surface reaction Mo(NH2)I2(ads) + H(ads) → Mo(NH2)I(ads) + HI(ads) on Mo/N-terminated β-Mo2N(001) by r2SCAN+rVV10//rev-vdW-DF2 (remark: this method puts whole depositions too far uphill; the program warned about an electronic state) → reaction energy (each species adsorbed separately) 2.11 eV
elementary step *Al(N(CH3)2)3F → *Al(N(CH3)2)3 + *F over the Al-terminated Al3Ta (110) facet by RPBE//rev-vdW-DF2 (remark: this method puts whole depositions too far uphill) → reaction energy (each species adsorbed separately) -0.29 eV
*RhCl(CO) → *Rh(CO) + *Cl over Rh(211) by RPBE//rev-vdW-DF2 (remark: this method puts whole depositions too far uphill) → reaction energy (each species adsorbed separately) -0.28 eV
MoBr3* → MoBr2* + Br* on the Si-terminated tetragonal MoSi2(112) surface by rev-vdW-DF2 (remark: this method puts whole depositions too far uphill) → reaction energy (each species adsorbed separately) -0.36 eV
splitting of surface-bound NH into adsorbed hydrogen and nitrogen atoms on W(110) by RPBE//rev-vdW-DF2 (remark: not checked against measurements) → reaction energy (each species adsorbed separately) -0.24 eV
amorphous SiO2 with 4.1×10¹⁴ OH/cm², reaction O-H* + Mo(cht)(CO)3 → O-Mo(CO)3(cht·H)* (Mo(cht)(CO)3 = tricarbonyl(cycloheptatriene)molybdenum) at a full inhibitor layer of bis(dimethylamino)dimethylsilane (bound by SiMe2(NMe2)2 + H* → SiC4H12N* + C2H7N; 2.1 per nm²), less one molecule per cell,, 1.45 nm² cell by ωB97M-V//r2SCAN+rVV10 (remark: not checked against measurements; one patch of a glass that a learned potential made; the reference layer relaxed to a lower form; the slab has a lower form) → reaction energy (from the separated reactants to the adsorbed products) -0.44 eV
elementary step RuCl4(ads) + Al(ads) → RuCl3(ads) + AlCl(ads) on the Al-terminated (100) surface of RuAl by optB88-vdW//rev-vdW-DF2 (remark: this method puts whole depositions too far uphill; a bond is so stretched that an adsorbate may be little more than its pieces) → reaction energy (each species adsorbed separately) -0.17 eV
amorphous Al2O3 with 7.2×10¹⁴ OH/cm², reaction Ru(tmm)(CO)3 → Ru(tmm)(CO)2* + CO (Ru(tmm)(CO)3 = tricarbonyl(trimethylenemethane)ruthenium) at a full inhibitor layer of bis(dimethylamino)dimethylsilane (bound by SiMe2(NMe2)2 + H* → SiC4H12N* + C2H7N; 1.8 per nm²), less one molecule per cell,, 1.11 nm² cell by optB88-vdW//r2SCAN+rVV10 (remark: not checked against measurements; one patch of a glass that a learned potential made; the slab has a lower form) → reaction energy (from the separated reactants to the adsorbed products) -0.13 eV, reaction energy (from the separated reactants to the separated products) 0.30 eV
bare Ru(0001) slab, reaction HfCp(NMe2)3 → Hf(C5H5)(NMe2)2* + NMe2* (HfCp(NMe2)3 = (cyclopentadienyl)tris(dimethylamido)hafnium) at a full inhibitor layer of butylamine (bound by BuNH2 → C4H10N* + ½ H2; 2.5 per nm²), 1.57 nm² cell by optB88-vdW//r2SCAN+rVV10 (remark: not checked against measurements; the inhibitors move aside, over an unknown barrier) → reaction energy (from the separated reactants to the adsorbed products) 0.11 eV
the reaction chain-C6* → CCCC* + C2* on Si-terminated IrSi(011) (axes b < a < c), chain-C6: a chain of bare carbon atoms by r2SCAN+rVV10//rev-vdW-DF2 (remark: not checked against measurements) → reaction energy (each species adsorbed separately) 0.42 eV
acetylacetonate transfer from adsorbed Al(N(CH3)2)(acac) to the Al/Sc-terminated Al3Sc(111) surface leaving adsorbed Al(N(CH3)2), acac: acetylacetonate by r2SCAN+rVV10//rev-vdW-DF2 (remark: this method puts whole depositions too far uphill) → reaction energy (each species adsorbed separately) 0.42 eV
the reaction TaI2* → TaI* + I* on Si-terminated TaSi2(10-12) by r2SCAN+rVV10//rev-vdW-DF2 (remark: this method puts whole depositions too far uphill; the surface itself rearranges) → reaction energy (each species adsorbed separately) -0.15 eV
amorphous organosilica (SiCOH) with a quarter of its siloxane linkages replaced by Si-CH2-Si (represented by Si32C16O48H32), reaction Si-O + H2 → Si-H + H-O of one molecule with one Si-O bond, at one 1.62 Å bond picked for a low product, with the attacked Si bonded to 4 O, and the leaving O to 2 Si at an angle of 162° to the bond by rev-vdW-DF2 on r2SCAN+rVV10 geometries (remark: the same calculation in r2SCAN+rVV10 missed its lab check on reaction energies; the glass is a bond-switching model) → reaction energy (from the free gas and the empty glass, negative if favourable) 0.74 eV
the reaction SiH3I* → SiH3* + I* on Si/Ti-terminated Ti5Si3(0001) by RPBE//rev-vdW-DF2 (remark: not checked against measurements; its magnetic state may differ from rev-vdW-DF2's; the program warned about an electronic state; an adsorbate has partly split) → reaction energy (each species adsorbed separately) -1.36 eV
OCH(O)NCHO* dissociation into NCHO* and HCOO* on Cu(111) by rev-vdW-DF2 (remark: not checked against measurements) → reaction energy (each species adsorbed separately) -0.48 eV
CH3CHCHC* → CH2CHCHC* + H* on Al/Ni-terminated NiAl(110) by rev-vdW-DF2 (remark: not checked against measurements) → reaction energy (each species adsorbed separately) 0.37 eV
elementary step CH3NHCH* → CH3NHC* + H* on the Si-terminated (011) surface of MnP-type RhSi (axes b < a < c) by optB88-vdW//rev-vdW-DF2 (remark: not checked against measurements) → reaction energy (each species adsorbed separately) 0.53 eV
elementary step CoH(PF3)4* + * → CoH(PF3)3* + PF3* on Si-terminated CoSi2(111) by RPBE//rev-vdW-DF2 (remark: this method puts whole depositions too far uphill) → reaction energy (each species adsorbed separately) -0.60 eV
*CCHCH2O → *CCHCHO + *H over Co(0001) by rev-vdW-DF2 (remark: not checked against measurements) → reaction energy (each species adsorbed separately) -0.23 eV
clean Si(001)-(2×1) surface with Ge as the topmost atomic layer, reaction Bi (second layer) + Ge (top layer) → Bi (top layer) + Ge (second layer) (direct exchange between the top two layers; the two bonded atoms swap places directly, with no adatom or vacancy to help), 2.36 nm² cell by rev-vdW-DF2//r2SCAN+rVV10 (remark: not checked against measurements) → reaction energy -0.98 eV
the reaction CH3NCH* → CH3N* + CH* on Si/Ti-terminated C54-TiSi2(131) (axes a < b < c) by rev-vdW-DF2 (remark: not checked against measurements) → reaction energy (each species adsorbed separately) -0.86 eV
amorphous HfO2 with 6.7×10¹⁴ OH/cm², reaction O-[C3H9Si]* + Hf(OtBu)4 → O-Hf(OtBu)3* + [C3H9Si]OtBu (Hf(OtBu)4 = tetrakis(tert-butoxo)hafnium) at a full inhibitor layer of (dimethylamino)trimethylsilane (bound by SiMe3(NMe2) + H* → SiC3H9* + C2H7N; 2.5 per nm²), less one molecule per cell,, 1.19 nm² cell by HSE06-D3(BJ)//r2SCAN+rVV10 (remark: not checked against measurements; one patch of a glass that a learned potential made) → reaction energy (from the separated reactants to the adsorbed products) -0.82 eV
the reaction AlHCl2* → AlCl2* + H* on Al/Ir-terminated IrAl(110) by RPBE//rev-vdW-DF2 (remark: this method puts whole depositions too far uphill; a bond is so stretched that an adsorbate may be little more than its pieces) → reaction energy (each species adsorbed separately) 0.02 eV
reaction Ni(dmap)* + O* → Ni(CH3N(CH2)CH2CH(CH3)O)* + OH* on Ni(111), dmap: 1-dimethylamino-2-propoxide by optB88-vdW//rev-vdW-DF2 (remark: this method puts whole depositions too far uphill) → reaction energy (each species adsorbed separately) 0.30 eV